Computed values

Formula  Symmetry  Method  Result
CaAu2Ga2  P4/nmm, No. 129  r2SCAN meta-GGA  volume 20.3 A^3/atom
Ce3ThO8  Cmmm, No. 65  HSE06 hybrid DFT  calculated smallest valence-to-conduction band separation at the same k-point 3.43 eV